Simulation summary

amorphous HfO2 surface bearing 6.7 OH groups per nm², reaction O-H* + Hf(NMe2)4 → O-Hf(NMe2)3* + HNMe2 (Hf(NMe2)4 = tetrakis(dimethylamido)hafnium) at a full inhibitor layer of butyltrihydroxysilane (bound by Si(nBu)(OH)3 + OH* → SiC4H11O3* + H2O; 4.2 per nm²), less one molecule per cell,, 1.19 nm² supercell, gas pressure 10 Pa
functional: transition-state theory on r²SCAN+rVV10
remark: not checked against measurements; one patch of a glass that a learned potential made; the inhibitors move aside, over an unknown barrier; the reference layer relaxed to a lower form; with estimated vibrations
log10 of net reaction events per site per second at 150 °C, disregarding competing reactions: -29.8
log10 of net reaction events per site per second at 250 °C, disregarding competing reactions: -25.2
log10 of net reaction events per site per second at 350 °C, disregarding competing reactions: -22.0